{"formula": "the reaction Ru(dmbd)(CO)3* → Ru(CO)3* + dmbd* on Ru(10-15) precovered with 11.8 H per nm²", "case": "1.69 nm² cell, dmbd: 2,3-dimethylbutadiene", "xc": "harmonic transition-state theory on r²SCAN+rVV10//rev-vdW-DF2", "remark": "the same calculation in rev-vdW-DF2 missed its lab check on clean surfaces' barriers; DFT didn't follow the whole path; may be too fast, as any rise to the separated fragments isn't counted", "log10 of the probability of reaction per impinging gas molecule at 300 °C, provided the layer does not block it": 0.0}
{"formula": "reaction Rh(hfac)(CO)2* → Rh(CF3C(O)CC(CF3)O)(CO)2* + H* on Rh(211) precovered with 1.1 hfac per nm²", "case": "1.78 nm² cell, hfac: hexafluoroacetylacetonate", "xc": "harmonic transition-state theory on RPBE//rev-vdW-DF2", "remark": "a lower path, on which other bonds change too, may exist; may be too fast, as any rise to the separated fragments isn't counted", "log10 of the probability of reaction per impinging gas molecule at 300 °C, provided the layer does not block it": -25.7}
{"formula": "splitting of surface-bound CH3CH2I into surface-bound CH2CH2I and one H adatom on Mo(110) with C6H5C2H5 preadsorbed at an areal density of 1.7 nm⁻²", "case": "1.75 nm² cell, PhEt: ethylbenzene", "xc": "harmonic transition-state theory on RPBE//rev-vdW-DF2", "remark": "the layer rearranges into a higher form than its reference, and a lower one may exist; the search may have missed a lower arrangement of the layer; any barrier to entering the layer is left out; the saddle is mainly another motion than the bond's breaking; may be too fast, as any rise to the separated fragments isn't counted; a reactant or product has no intact minimum; further bonds break past the saddle", "log10 of the probability of reaction per impinging gas molecule at 300 °C, provided the layer does not block it": -6.9}
{"formula": "the reaction HCOOH* → CHOH* + O* on Ir(211) precovered with 1.6 (Cp) per nm²", "case": "1.82 nm² cell", "xc": "harmonic transition-state theory on rev-vdW-DF2", "remark": "this method missed its lab check on clean surfaces' barriers; any barrier to entering the layer is left out", "log10 of the probability of reaction per impinging gas molecule at 300 °C, provided the layer does not block it": -0.6}